Calculated properties

crystal; system; functional; remark; Et − Ev (0/-1), Si0.25Ge0.75 [eV]; Et − Ev (0/-2), Si0.25Ge0.75 [eV]; Et − Ev (-1/-2), Si0.25Ge0.75 [eV]
a regular Si-Si bond with added O near the interface of SiO2 on relaxed Si0.25Ge0.75(001); 0.7 Å into the Si0.25Ge0.75 from interface 2; r2SCAN meta-GGA; "one site in one model; one charge is only metastable; its rebonding leaves an atom further out short of a bond; the same calculation in HSE06 missed its lab check"; 2.22; 1.42; 0.62